r2SCAN+rVV10 run on zincblende indium monoarsenide [#216] finished: mass density = 5.60 g/cm3, cohesion energy = 3.21 eV atom⁻¹; vs measured: density = 5.667 g/cm³ (cubic, 300 K), cohesive energy = 144 kcal/mol (zincblende)
DFT (r2SCAN) run on Y4Ge5Si2 [#20] finished: magnetic moment = 0.00 Bohr magnetons per atom
DFT (r2SCAN) run on orthorhombic erbium nickelate (remark: 4f moments left out) finished: magnetic moment = 0.20 Bohr magnetons per atom
DFT (r2SCAN) run on orthorhombic-I ZrO2 [Pbca] finished: clamped-ion permittivity ε_∞ computed with the r2SCAN functional = 5.08; vs measured: ZrO2 (phase not stated): electronic permittivity = 4.8 (from refractive index squared)
r2SCAN+rVV10 run on Cs2CdSnO4 [#82] finished: E_form = -1.64 eV atom⁻¹
a search for surface states (r2SCAN) run on CaY2O4 [#62] finished: calculated E_g(surface, semilocal) = 4.20 eV
DFT (r2SCAN) run on Hf16Mo16C33 [#160], non-spin-polarized finished: mass density = 10.71 g/cm3, cohesion energy = 7.26 eV atom⁻¹, DOS at the Fermi level = 0.095 per eV per atom
DFT (r2SCAN) run on Ca5Ga2N4 [Cmce], neutral N vacancy finished: M_tot(with vacancy) − M_tot(pristine) = 0.42 μB
DFT (r2SCAN) run on BaGe2P2(110) surface [#105] (remark: may be polar) finished: surface energy σ = 0.77 J/m^2
RPBE run on RbCuIn6(100) surface [#123], slab: large (remark: relaxed again to a volume 11% larger than its try's) finished: ΔE_H (RPBE) = 0.14 eV
DFT (r2SCAN) run on Sr4GeN4 [C2/c], (021) surface finished: surface energy σ = 0.74 J/m^2
hybrid DFT (HSE06) run on BeSnP2 [I-42d] finished: E_form = -0.29 eV atom⁻¹
DFT (r2SCAN) run on AlHf4N3 [#194], bromine in an interstitial position (Br_i) finished: binding energy E_b of one inserted Br atom = -2.78 eV, volume occupied by a single inserted Br atom = 19.2 Å^3, change in total magnetization of the cell upon insertion of one Br atom = 0.00 μB
DFT (PBEsol) run on Bi2TiO5(310) surface [#36] finished: ionization energy = 6.74 eV
r2SCAN+rVV10 run on YReB4(041) surface [#55] finished: electron work function = 4.03 eV
the study of doping limits (r2SCAN, against HSE06's band edges) run on MgZn2Te3 [#9] finished: n-type doping limit (E_CBM − E_F) = 0.38 eV, p-type pinning level E_pin − E_VBM = -0.22 eV